Within r2SCAN, an H atom (neighbours Zn at 1.60 Å (which has 2 O), In at 2.01 Å (5 O); nearest O at 2.81 and 2.82 Å) at an O vacancy holding one H (charge 0; as H on metal; the missing O was bonded to 2 In, 1 Ga and 1 Zn; nearest metals Zn at 1.6 Å, In at 2.1 Å, In at 2.7 Å, Ga at 3.2 Å and Zn at 3.5 Å) in low-density amorphous InGaZnO₄ (5.53 g/cm³) (remark: not checked against measurements; a learned potential made the glass; this form is never the stable one in HSE06) is found to have a one-third of the trace of the ¹H hyperfine tensor of 205 MHz, a weakest principal hyperfine coupling to the hydrogen-1 nucleus of 200 MHz, a principal hyperfine parameter A_ii of ¹H (second largest in magnitude) of 202 MHz and a ¹H HFCC (largest-magnitude principal component) of 214 MHz. Within HSE06 on r2SCAN geometries, an H that isn't a hydroxyl's at interstitial H (charge 0; with a neutral H atom or a hole on O) in amorphous In-Ga-Zn oxide (In:Ga:Zn = 4:1:1) (remark: a learned potential made the glass; such forms are almost never the stable ones; most sites ionize in HSE06) is found to have an average isotropic ¹H hyperfine coupling constant over 5 sites of 1015 MHz, a lowest of 5 site values of the isotropic ¹H hyperfine parameter of 891 MHz, a maximum ¹H Fermi contact term among 5 sites of 1143 MHz and a 1σ spread in A_iso(¹H) across 5 sites of 109 MHz. Within r2SCAN, an H atom (neighbours Zn at 1.71 Å (which has 4 O), Zn at 1.72 Å (4 O); nearest O at 2.43 and 2.46 Å) with the most spin in its sphere at interstitial H (charge 0; as H on metal; nearest metals Zn at 1.7 Å, Zn at 1.7 Å, Ga at 2.5 Å, Zn at 2.9 Å and In at 3.4 Å) in amorphous In-Ga-Zn oxide (In:Ga:Zn = 1:3:6) (remark: a learned potential made the glass; the structure isn't a minimum in HSE06; this form is never the stable one in HSE06) is found to have a one-third of the trace of the ¹H hyperfine tensor of 730 MHz, a weakest principal hyperfine coupling to the hydrogen-1 nucleus of 728 MHz, a principal hyperfine parameter A_ii of ¹H (second largest in magnitude) of 730 MHz and a ¹H HFCC (largest-magnitude principal component) of 732 MHz. Within HSE06 on r2SCAN geometries, an H atom (neighbours Ga at 1.73 Å (which has 3 O), Zn at 1.84 Å (3 O); nearest O at 2.63 and 2.65 Å) at an O vacancy holding one H (charge 0; as H on metal; the missing O was bonded to 2 Ga and 2 Zn; nearest metals Ga at 1.6 Å, Ga at 1.7 Å, Zn at 2.1 Å, Zn at 2.4 Å and Zn at 2.9 Å) in a-GaZnO (Ga:Zn = 1:1) (remark: not checked against measurements; a learned potential made the glass; this form is never the stable one in HSE06) is found to have a one-third of the trace of the ¹H hyperfine tensor of 253 MHz, a weakest principal hyperfine coupling to the hydrogen-1 nucleus of 250 MHz, a principal hyperfine parameter A_ii of ¹H (second largest in magnitude) of 253 MHz and a ¹H HFCC (largest-magnitude principal component) of 257 MHz. Within r2SCAN, an H atom (no metal; nearest O at 2.22 and 2.25 Å; H at 0.771 Å) at an O vacancy holding two H (charge +1; as H2; the missing O was bonded to 3 Ga; nearest metals Ga at 1.9 Å, Ga at 2.4 Å, Ga at 2.8 Å, Ga at 3.0 Å and Ga at 3.2 Å) in a-In–Ga–Zn–O with cation ratio In:Ga:Zn = 1:4:1 (remark: not checked against measurements; a learned potential made the glass; this form is never the stable one in HSE06) is found to have a one-third of the trace of the ¹H hyperfine tensor of 268 MHz, a weakest principal hyperfine coupling to the hydrogen-1 nucleus of 266 MHz, a principal hyperfine parameter A_ii of ¹H (second largest in magnitude) of 267 MHz and a ¹H HFCC (largest-magnitude principal component) of 270 MHz. Within r2SCAN, an H atom (neighbours Ga at 1.75 Å (which has 4 O); nearest O at 2.03 and 2.21 Å) at interstitial H (charge 0; as H on metal; nearest metals Ga at 1.8 Å, Ga at 2.2 Å, Ga at 2.6 Å, Ga at 2.8 Å and Ga at 3.4 Å) in amorphous Ga₂O₃ (a-Ga₂O₃) (remark: a learned potential made the glass; this form is never the stable one in HSE06) is found to have a one-third of the trace of the ¹H hyperfine tensor of 943 MHz, a weakest principal hyperfine coupling to the hydrogen-1 nucleus of 935 MHz, a principal hyperfine parameter A_ii of ¹H (second largest in magnitude) of 943 MHz and a ¹H HFCC (largest-magnitude principal component) of 951 MHz. An H atom (neighbours Zn at 1.94 Å (which has 4 O); nearest O at 2.18 and 2.59 Å) with the most spin in its sphere at interstitial H (charge 0; as H on metal; nearest metals Zn at 1.9 Å, Ga at 2.7 Å, Ga at 3.0 Å, Ga at 3.2 Å and Zn at 3.4 Å) in amorphous In-Ga-Zn oxide (In:Ga:Zn = 1:2:1) was studied in LAK on r2SCAN geometries (remark: a learned potential made the glass; the structure isn't a minimum in HSE06; this form is never the stable one in HSE06), where its one-third of the trace of the ¹H hyperfine tensor equals 1155 MHz, its weakest principal hyperfine coupling to the hydrogen-1 nucleus equals 1153 MHz, its principal hyperfine parameter A_ii of ¹H (second largest in magnitude) equals 1156 MHz and its ¹H HFCC (largest-magnitude principal component) equals 1156 MHz. Within HSE06 on r2SCAN geometries, an H that isn't a hydroxyl's at interstitial H (charge 0; with a neutral H atom or a hole on O) in amorphous Ga-Zn oxide (Ga:Zn = 2:1) (remark: a learned potential made the glass; such forms are almost never the stable ones; some sites aren't minima in HSE06) is found to have an average isotropic ¹H hyperfine coupling constant over 4 sites of 891 MHz, a lowest of 4 site values of the isotropic ¹H hyperfine parameter of 524 MHz, a maximum ¹H Fermi contact term among 4 sites of 1041 MHz and a 1σ spread in A_iso(¹H) across 4 sites of 246 MHz. Within HSE06 on r2SCAN geometries, an H atom (neighbours Zn at 1.71 Å (which has 3 O), Zn at 1.72 Å (4 O); nearest O at 2.35 and 2.70 Å) at an O vacancy holding two H (charge +1; as two H on metals; the missing O was bonded to 4 Zn; nearest metals Zn at 1.8 Å, Zn at 1.9 Å, Zn at 2.3 Å, Zn at 2.4 Å and Zn at 3.1 Å) in a-InZnO (In:Zn = 1:5) (remark: a learned potential made the glass; the structure isn't a minimum in HSE06; this form is never the stable one in HSE06) is found to have a one-third of the trace of the ¹H hyperfine tensor of 625 MHz, a weakest principal hyperfine coupling to the hydrogen-1 nucleus of 623 MHz, a principal hyperfine parameter A_ii of ¹H (second largest in magnitude) of 624 MHz and a ¹H HFCC (largest-magnitude principal component) of 627 MHz. Within HSE06 on r2SCAN geometries, an H atom (neighbours Zn at 1.76 Å (which has 4 O), Zn at 1.77 Å (5 O); nearest O at 2.29 and 2.39 Å) with the most spin in its sphere at an O vacancy holding two H (charge +1; as two H on metals; the missing O was bonded to 2 In and 2 Zn; nearest metals Zn at 1.9 Å, In at 2.1 Å, In at 2.3 Å, Zn at 3.0 Å and Zn at 3.4 Å) in amorphous In-Zn oxide (In:Zn = 1:2) (remark: a learned potential made the glass; this form is never the stable one in HSE06) is found to have a one-third of the trace of the ¹H hyperfine tensor of 881 MHz, a weakest principal hyperfine coupling to the hydrogen-1 nucleus of 878 MHz, a principal hyperfine parameter A_ii of ¹H (second largest in magnitude) of 881 MHz and a ¹H HFCC (largest-magnitude principal component) of 883 MHz. Within HSE06 on r2SCAN geometries, an H that isn't a hydroxyl's at interstitial H (charge 0; with a neutral H atom or a hole on O) in amorphous Ga-Zn oxide (Ga:Zn = 1:2) (remark: not checked against measurements; a learned potential made the glass; such forms are almost never the stable ones; some sites aren't minima in HSE06; some sites ionize in HSE06) is found to have an average isotropic ¹H hyperfine coupling constant over 8 sites of 803 MHz, a lowest of 8 site values of the isotropic ¹H hyperfine parameter of 425 MHz, a maximum ¹H Fermi contact term among 8 sites of 1046 MHz and a 1σ spread in A_iso(¹H) across 8 sites of 200 MHz. Within r2SCAN, an H atom (no metal; nearest O at 2.75 and 2.83 Å; H at 0.746 Å) at an O vacancy holding two H (charge +1; as H2; the missing O was bonded to 3 Ga; nearest metals Ga at 1.7 Å, Ga at 2.6 Å, Ga at 2.8 Å, Ga at 2.9 Å and Ga at 3.4 Å) in a-GaZnO (Ga:Zn = 5:1) (remark: not checked against measurements; a learned potential made the glass; this form is never the stable one in HSE06) is found to have a one-third of the trace of the ¹H hyperfine tensor of 3.3 MHz, a weakest principal hyperfine coupling to the hydrogen-1 nucleus of 0.4 MHz, a principal hyperfine parameter A_ii of ¹H (second largest in magnitude) of 1.6 MHz and a ¹H HFCC (largest-magnitude principal component) of 7.8 MHz. An H atom (neighbours Zn at 1.61 Å (which has 3 O), Zn at 1.76 Å (4 O); nearest O at 2.67 and 2.73 Å; H at 1.84 Å) at an O vacancy holding two H (charge +1; as two H on metals; the missing O was bonded to 2 In and 2 Zn; nearest metals Zn at 1.8 Å, Zn at 2.4 Å, In at 2.5 Å, In at 2.6 Å and Zn at 2.7 Å) in a-InZnO (In:Zn = 1:3) was studied in HSE06 on r2SCAN geometries (remark: a learned potential made the glass; the structure isn't a minimum in HSE06; this form is never the stable one in HSE06), where its one-third of the trace of the ¹H hyperfine tensor equals 174 MHz, its weakest principal hyperfine coupling to the hydrogen-1 nucleus equals 171 MHz, its principal hyperfine parameter A_ii of ¹H (second largest in magnitude) equals 171 MHz and its ¹H HFCC (largest-magnitude principal component) equals 179 MHz. Within r2SCAN, an H atom (neighbours Zn at 1.59 Å (which has 3 O), Zn at 1.72 Å (3 O); nearest O at 2.45 and 2.66 Å) at interstitial H (charge 0; as H on metal; nearest metals Zn at 1.6 Å, Zn at 1.7 Å, Zn at 2.6 Å, Zn at 2.7 Å and Ga at 3.3 Å) in a-GaZnO (Ga:Zn = 1:5) (remark: a learned potential made the glass; the structure isn't a minimum in HSE06; this form is never the stable one in HSE06) is found to have a one-third of the trace of the ¹H hyperfine tensor of 322 MHz, a weakest principal hyperfine coupling to the hydrogen-1 nucleus of 320 MHz, a principal hyperfine parameter A_ii of ¹H (second largest in magnitude) of 321 MHz and a ¹H HFCC (largest-magnitude principal component) of 324 MHz. Within r2SCAN, an H atom (neighbours Zn at 1.67 Å (which has 3 O), In at 1.81 Å (4 O); nearest O at 2.27 and 2.60 Å) at an O vacancy holding two H (charge +1; as two H on metals; the missing O was bonded to 1 In and 3 Zn; nearest metals Zn at 1.8 Å, Zn at 2.1 Å, In at 2.1 Å, Zn at 2.6 Å and Zn at 3.5 Å) in a-In–Ga–Zn–O with cation ratio In:Ga:Zn = 1:1:2 (remark: a learned potential made the glass; this form is never the stable one in HSE06) is found to have a one-third of the trace of the ¹H hyperfine tensor of 314 MHz, a weakest principal hyperfine coupling to the hydrogen-1 nucleus of 311 MHz, a principal hyperfine parameter A_ii of ¹H (second largest in magnitude) of 312 MHz and a ¹H HFCC (largest-magnitude principal component) of 320 MHz.